With HSE06, we obtain for O vacancy near the amorphous Al2O3/amorphous InGaZn4O7 interface (interface 2, depth 6.7 Å into a-InGaZn4O7, CN(Ga) = 1, CN(In) = 1, CN(Zn) = 1) (remark: one site in one model; shallow levels aren't counted; a lower structure may be missing) a stable charge state at the VBM of amorphous InGaZn4O7 of 2 e and a q(EF = E_CBM), a-InGaZn4O7 of 0.00 e. With HISS, we obtain for O vacancy near the amorphous HfO2/amorphous InGaZn4O7 interface (at a depth of 5.5 Å in amorphous InGaZn4O7 from interface 1, with 1 In and 3 Zn nearest neighbors) (remark: one site in one model; shallow levels aren't counted; a nearby site is lower; a lower state of another sort isn't counted; a lower structure may be missing) a stable charge state at the VBM of amorphous InGaZn4O7 of 2 e and a q(EF = E_CBM), a-InGaZn4O7 of 0.00 e.